Simulation summary

Compound  Space group  Method  Mean distance from O to its 4 nearest neighbours [Å]  Mean distance from S to its 4 nearest neighbours [Å]
Li$_{4}$Sn$_{2}$S$_{5}$O  Cm  GGA-PBEsol  2.115  2.414